Simulation summary

RPBE gives Co/Ni(111) (single adatom, 1.5% biaxial tensile strain) (remark: the same calculation in r2SCAN+rVV10 missed its lab check on metal adatoms) an adsorption energy relative to the free atom (negative = bound) of -3.126 eV. rev-vdW-DF2 predicts that a single Ni adatom on 4H-SiC(0001), with one H on each top Si atom (remark: the same calculation in r2SCAN+rVV10 missed its lab check on metal adatoms; the program warned about an electronic state) has an adsorption energy relative to the free atom (negative = bound) of -3.033 eV.